Simulation summary

Ir/MgO(100) (single adatom, bare surface) | rev-vdW-DF2 (remark: the same calculation in r2SCAN+rVV10 missed its lab check on metal adatoms) | adsorption energy from the free atom (negative if bound) -2.182 eV
amorphous phase of In-Ga-Zn-O with 2:1:1 cation stoichiometry, O atom (neighbours Ga at 1.82 Å (which has 4 O), Zn at 1.88 Å (4 O), Zn at 2.01 Å (4 O), Ga at 2.22 Å (5 O); 3.53 Å from the defect) at an O vacancy (charge +2; the missing O was bonded to 2 In and 2 Zn; nearest metals Zn at 1.8 Å, Zn at 2.1 Å, In at 2.3 Å, In at 2.7 Å and Ga at 3.3 Å), convolved with a 1 eV broadening function, energies calibrated on the observed peak of ZnO | LAK with a full core hole on r2SCAN geometries (remark: not checked against measurements; a learned potential made the glass; includes a lasting rearrangement of the glass) | peak cross-section of the O K-edge absorption (1st of 2 peaks) 0.98 Mb | peak cross-section of the O K-edge absorption (2nd of 2 peaks) 0.40 Mb
reaction Ru(dmbd)* → Ru(CH3C(CH)C(CH2)CH3)* + H* on Ru/Si-terminated CsCl-type RuSi(110), dmbd: 2,3-dimethylbutadiene | optB88-vdW//rev-vdW-DF2 (remark: the same calculation in rev-vdW-DF2 missed its lab check) | activation barrier from the adsorbed reactant 1.21 eV
aluminum nitride AlN, vacancy on the N sublattice, charge -2, spin 1/2, about Cs symmetry, nucleus: N with 4 Al at 1.86 to 1.95 Å, 3.51 Å from the atom with the most spin, mean of 2 alike | r2SCAN on HSE06 geometries (remark: in a test radical the isotropic part was over 25% off the all-electron value) | isotropic ¹⁴N hyperfine coupling a 28.9 MHz | axial ¹⁴N hyperfine coupling b (A∥ = a + 2b) 2.44 MHz
wurtzite Al₀.₇₅Sc₀.₂₅N doped with Si (6.25% of cation sites), charge-compensated by cation vacancies (2.08% of cation sites), (0001) film, +3% epitaxial strain, one Al₃₂Sc₁₂Si₃N₄₈ SQS supercell | r2SCAN+rVV10 (remark: this method missed its lab check) | optical permittivity perpendicular to c 4.87 | optical permittivity along c 5.11
HBr adsorbed on 4H-SiC(0001), with one H on each top Si atom, coverage 1.02 per nm², intact | r2SCAN+rVV10 | deformation energy of the surface 0.00 eV | deformation energy of the adsorbate 0.00 eV | interaction energy of the deformed adsorbate and surface -0.13 eV | nonlocal dispersion term of the adsorption energy -0.09 eV | zero-point energy change on adsorption 0.02 eV | highest harmonic wavenumber of the adsorbate 2548 cm-1
removal of one chlorine atom from an isolated ZrCl₃ molecule to leave ZrCl₂ | CCSD(T)//ωB97X-D3(BJ) (remark: not checked against measurements) | bond dissociation energy at 0 K 5.28 eV
hydroxylated (101) face of α-cristobalite SiO₂ with 4.9 OH nm⁻² present as single silanols, band of the rock of CH3 bonded to N (mixed with the antisymmetric deformation of CH3 bonded to N; the highest in wavenumber of 3 such; one mode per cell) at the reacting site after the step O-H* + Mo(NtBu)2(NMe2)2 → O-Mo(NtBu)2(NMe2)* + HNMe2, A_cell = 1.6 nm² | PBEsol (remark: not checked against measurements; the product may have lower forms; rough, from few k-points) | infrared intensity (per cell, summed over both in-plane directions) 41 km/mol
polar orthorhombic (Pca21) ZrO₂ with Sr on 3.12% of the cation sites and compensating vacancies on 1.56% of the O sites, film orientation (001), biaxial strain -1%, one Zr₃₁SrO₆₃ SQS, switching path: uniform, via tetragonal | HSE06 on r2SCAN+rVV10 geometries (remark: not checked against measurements) | switching barrier 37.0 meV per formula unit
the aqueous conversion of [In(C2O4)2(H2O)2]⁻ (distorted octahedral, singlet, ligand bound by 4 carboxyl O) to [In(C2O4)2(H2O)3]⁻ (pentagonal bipyramidal, singlet, ligand bound by 4 carboxyl O), balanced by liquid water; ligand, in any protonation state: oxalate | PBE0-D3(BJ)/SMD//B3LYP-D4 with no outer waters (remark: not checked against measurements) | standard Gibbs energy change at 25 °C 18.5 kJ/mol
gas-phase reaction GeBrI⁻ → GeI + Br⁻ | ωB97M-V//ωB97X-D3(BJ) (remark: not checked against measurements) | dissociation energy at 0 K 1.80 eV
gas-phase dissociative electron attachment e⁻ + RuEt(CO)2 → RuEt(CO)⁻ + CO | CCSD(T)//ωB97X-D3(BJ) (remark: not checked against measurements; a ground state's spin is unsure) | thermochemical threshold energy at 0 K 0.66 eV
amorphous Ga₂O₃, O atom (bonded to 3 Ga; 2.97 Å from the defect) at an O vacancy holding one H (charge -1; as H on metal; the missing O was bonded to 3 Ga; nearest metals Ga at 1.5 Å, Ga at 1.7 Å, Ga at 2.2 Å, Ga at 2.9 Å and Ga at 3.4 Å) | HSE06 on r2SCAN geometries (remark: such values missed their lab check; a learned potential made the glass; metals trap two of the electrons, and in HSE06 such forms are almost never as stable as charge +1; includes a lasting rearrangement of the glass) | quadrupole coupling C_Q of ¹⁷O 4.97 MHz
zinc-blende GaSb (space group F-43m), B on Ga's site, neutral, 1e20 defects/cm³ | r2SCAN + T-matrix and Boltzmann transport (remark: this method missed its lab check) | lattice thermal conductivity at 300 K (free paths limited by boundaries to 20 nm) 3.79 W/(m K) | lattice thermal conductivity at 300 K (free paths limited by boundaries to 100 nm) 8.06 W/(m K) | lattice thermal conductivity at 300 K (free paths limited by boundaries to 1000 nm) 16.4 W/(m K)
arsenic on Si sites in the tetragonal WSi₂(110) / N-terminated TiN(111) coincidence interface, 1 solute per 0.71 nm², 4:9 surface unit cell match, twist angle 0.2°, TiN strain 1.2% and 0.4% | r²SCAN (remark: not checked against measurements; an idealized interface, with no sites tried inside the TiN) | free-surface segregation energy from a substitutional site in bulk WSi2 (negative if bound) (solute on the WSi2 fracture surface) -2.60 eV
the reaction CH3CH2CH2* → CH3CH2CH* + H* on Si-terminated Mo3Si(110) | harmonic transition-state theory on RPBE//rev-vdW-DF2 | log10 of the forward rate constant in s⁻¹ (200 °C) 4.1 | log10 of the forward rate constant in s⁻¹ (300 °C) 5.7 | log10 of the forward rate constant in s⁻¹ (400 °C) 6.8 | log10 of the backward rate constant in s⁻¹ (300 °C, per site at unit coverages) 11.7
clean rhodium (111) surface, reaction MoO2Cl* → MoO2* + Cl* (further dissociation; following MoO2Cl2 → MoO2Cl* + Cl*; the grafted Mo is bonded to three Rh of the surface), lateral cell area of 0.99 nm² | transition-state theory on RPBE//r2SCAN+rVV10 (remark: not checked against measurements; its electronic state is in doubt; r2SCAN+rVV10's magnetism here may be an artefact) | log10 of the rate constant of crossing the barrier in s⁻¹ (100 °C) 3.7 | log10 of the rate constant of crossing the barrier in s⁻¹ (200 °C) 5.6 | log10 of the rate constant of crossing the barrier in s⁻¹ (300 °C) 6.8 | log10 of the rate constant of crossing the barrier in s⁻¹ (400 °C) 7.7
amorphous Al2O3 with 7.2 OH per nm², reaction [C5H9O2]* + Mo(CO)6 → [C5H9O2]Mo(CO)5* + CO at a full inhibitor layer of pivalic acid (bound by tBuCOOH + OH* → C5H9O2* + H2O; 3.6 per nm²), 1.11 nm² cell, gas at 10 Pa | transition-state theory on HSE06-D3(BJ)//r2SCAN+rVV10 (remark: not checked against measurements; one patch of a glass that a learned potential made; the slab has a lower form; with estimated vibrations) | Arrhenius activation energy of the reaction from the adsorbed state (250 °C) 1.86 eV | log10 of the rate constant of the reaction from the adsorbed state in s⁻¹ (250 °C) -5.6 | log10 of the reverse rate constant in s⁻¹ (250 °C) 9.1 | log10 of the reaction probability per collision (250 °C) -19.3
orthorhombic ruthenium silicide Ru₂Si (space group Pnma, #62) | rev-vdW-DF2 | shortest Ru-Ru distance 2.703 Å | shortest Ru-Si distance 2.451 Å | shortest Si-Si distance 3.265 Å
benzene adsorbed on amorphous HfO2 with 6.7 OH per nm², molecular adsorption, coverage 0.84 nm⁻² | rev-vdW-DF2//r2SCAN+rVV10 (remark: not checked against measurements; one small patch, and a learned potential made the glass) | adsorption energy (negative if bound) -0.59 eV
P(CH₃)₂* → PCH₃* + CH₃* on Cu(111) | r2SCAN+rVV10//rev-vdW-DF2 (remark: not checked against measurements) | reaction energy (each species adsorbed separately) 0.40 eV
interstitial B at the Σ3 (112)[1-10] symmetric tilt grain boundary in fluorite CoSi2, one solute per 1.04 nm² of boundary area | r²SCAN (remark: not checked against measurements; the fracture surfaces are metastable) | Rice-Wang change in the work of separation per solute atom (negative if embrittling) (solute at its most stable site on either fracture surface) -0.58 eV | change in the work of separation per area (solute at its most stable site on either fracture surface) -0.09 J/m² | free-surface segregation energy from an interstitial site in bulk CoSi2 (negative if bound) (solute at its most stable site on either fracture surface) -2.08 eV
a free-standing (110) film of 3 cation layers cut from α-PbO2-type (Pbcn) TiO2, indexed on a 4.5 × 5.5 × 4.9 Å cell, bare | r2SCAN+rVV10 (remark: not checked against measurements) | mean cation Bader charge in cation layer 1 (counted from the surface, mean of both faces) 2.30 e | mean cation Bader charge in cation layer 2 (counted from the surface, mean of both faces) 2.35 e
wurtzite AlN with Gd on 16.7% of the cation sites, (0001) film at +1% biaxial strain, one quasi-random Al40Gd8N48 cell | r²SCAN (remark: the same calculation in r2SCAN+rVV10 missed its lab check) | optical permittivity perpendicular to c 4.84 | optical permittivity along c 4.95
V_O near the amorphous-Al₂O₃/ZnO(112̄0) interface, 1.7 Å into the amorphous Al2O3 from interface 1, total charge +1, reaction: H in the O vacancy → the vacancy + H on a nearby anion | r2SCAN + harmonic transition-state theory (remark: one path at one site in one model; only H's modes are counted; no tunnelling; not checked against measurements) | kinetic isotope effect on the forward rate, hydrogen over deuterium (at 125 °C) 1.8 | kinetic isotope effect on the forward rate, hydrogen over deuterium (at 400 °C) 1.6 | kinetic isotope effect on the reverse rate, hydrogen over deuterium (at 125 °C) 4.0 | kinetic isotope effect on the reverse rate, hydrogen over deuterium (at 400 °C) 2.4
In-Ga-O in the amorphous phase (In:Ga at. ratio 3:1), O atom (bonded to 3 In and 1 Ga at 2.10 to 2.41 Å), quenched sample no. 4, free of defects | r2SCAN with semicore states (remark: such values missed their lab check; a learned potential made the glass) | quadrupole coupling C_Q of ¹⁷O 3.83 MHz
GeAsSe (space group Pnna), interstitial F, in the growth that favours it most, with chemical potentials relative to the elements of -3.22 eV for F | r2SCAN+rVV10 with HSE06 band edges (remark: a lower state may be missing; not checked against measurements) | formation energy with Fermi level at valence band top (charge +1) 0.36 eV | formation energy with Fermi level at valence band top (charge 0) 2.20 eV | formation energy with Fermi level at valence band top (charge -1) 2.48 eV | formation energy with Fermi level in mid gap 1.35 eV
p(2×2) asymmetric-dimer model of clean Si(100), one impact of a neutral 35 eV Ar atom, θi = 0° from the normal, aim point 0.1 Å off the topmost Si, impact parameter b = 0.10 Å (top Si) and 1.82 Å (Si, 1.4 Å deep), T_slab = 0 K, depth = 0 at the topmost host atom, positive downward | r2SCAN molecular dynamics (remark: one trajectory, not a mean) | depth of the projectile (at 81.6 fs) -0.11 Å | depth of the projectile (at 162.9 fs) 0.30 Å | depth of the projectile (at 240 fs) -0.08 Å | depth of the projectile (at 296.8 fs) -1.08 Å | depth of the projectile (at 350.8 fs) -2.25 Å
Ga-Zn-O in the amorphous phase (Ga:Zn at. ratio 1:2), O atom (bonded to 2 Ga and 1 Zn at 1.82 to 1.94 Å), quenched sample no. 1, free of defects | HSE06 on r2SCAN geometries (remark: such values missed their lab check; a learned potential made the glass; the sign means little, as η is near 1) | quadrupole coupling C_Q of ¹⁷O 4.90 MHz
an O vacancy near the interface of SiO2 on GaN(1-100), 0.7 Å into the amorphous SiO2 from interface 1, total charge +1, reaction: H in the O vacancy → the vacancy + H on a nearby anion | HSE06 + transition-state theory with a kT/h prefactor (remark: one path at one site in one model; not checked against measurements) | log10 of the zero-point-corrected forward rate per second (at 125 °C) -4.2 | log10 of the zero-point-corrected forward rate per second (at 400 °C) 3.0 | log10 of the zero-point-corrected reverse rate per second (at 125 °C) 9.3 | log10 of the zero-point-corrected reverse rate per second (at 400 °C) 11.0
2H-MoS2 (P63/mmc) with As on 2.08% of the S sites (7.7×10²⁰ cm⁻³), bulk layered crystal, periodic array of neutral dopants, at the undoped r2SCAN+rVV10 lattice, no spin-orbit coupling | LAK on r2SCAN+rVV10 geometries (remark: not checked against measurements) | dopant scattering potential for holes (rms matrix element times cell volume, between states 0.66 Å⁻¹ apart and 0.62 eV from the band edge) 46 eV Å³
δ′-Ti₂N (space group I4₁/amd, #141), DFT-r2SCAN optimised crystal structure | HSE06 | product ρλ of resistivity and mean free path (constant mean free path, along a) 16.1 ×10⁻¹⁶ Ω m² | product ρλ of resistivity and mean free path (constant mean free path, along c) 29.2 ×10⁻¹⁶ Ω m² | product ρλ of resistivity and mean free path (constant mean free path, from the conductivity's mean over directions) 18.9 ×10⁻¹⁶ Ω m²